According to HSE06, a germanium vacancy (VGe) in chalcopyrite MgGeP2 (remark: further charges may be stable) has an E(2+/+) - E_VBM of 0.54 eV, an E_CBM - E(2+/+) of 1.57 eV, an E(+/0) - E_VBM of 0.62 eV, an E_CBM - E(+/0) of 1.48 eV, an E(0/2−) - E_VBM of 1.93 eV and an E_CBM - E(0/2−) of 0.18 eV. At the r2SCAN with HSE06 band edges level, a europium dopant on a lanthanum site (EuLa) in LaMg2NbN4 [Pmn21] shows a full width at half maximum of the emission band at 300 K for hole capture at charge -1 of 0.39 eV. At the HSE06 level, bromine diffusing interstitially in zincblende BN (q = +1) shows a three-dimensional migration energy of 5.77 eV. According to r2SCAN with HSE06 band edges, a fluorine dopant on an oxygen site (FO) in magnesite (MgCO3) has a ZPL energy for hole capture by the 0 charge state of 4.00 eV, a relaxation energy for hole capture in charge state 0 of 2.58 eV, a mean phonon energy ħω for hole capture at q = 0 of 77 meV, a Huang–Rhys factor (lower bound) for hole capture in the 0 charge state of 33.7, a classical hole capture barrier (q = 0) of 0.19 eV and a photoluminescence peak energy for radiative recombination of a valence-band hole with the defect in charge state 0 of 1.42 eV. At the r2SCAN with HSE06 band edges level, a cadmium vacancy (VCd) in CdBe2Se3 [Fdd2] (remark: further charges may be stable) shows a ZPL position for electron capture by a center of charge -1 of 2.12 eV, a Franck-Condon shift dFC for capture of an electron by a center of charge -1 of 0.38 eV, a mean phonon energy ħω for electron capture at q = -1 of 50 meV, a lower limit of the Huang-Rhys parameter for electron capture at q = -1 of 7.6, a classical activation energy for non-radiative electron capture by a centre of charge -1 of 1.97 eV and an emission maximum assuming radiative electron capture by a center of charge -1 of 1.74 eV. At the r2SCAN+rVV10 with HSE06 band edges level, a nitrogen dopant on a sulfur site (NS) in CsKZrS3 [C2/c] (8f site, fractional coordinates 0.22, 0.04, 0.5) shows a free-to-bound emission linewidth at 300 K (electron capture in charge state 0) of 0.51 eV. According to r²SCAN, the (111) face of MgPdAgGa [F-43m] (half a layer of Ag termination above Ga) has a WF of 4.3 eV. At the HSE06 level, the (10-11) face of catamarcaite (Cu6GeWS8) (2 S termination above Cu, from the bulk band edges) shows an electron affinity (EA) of 4.5 eV.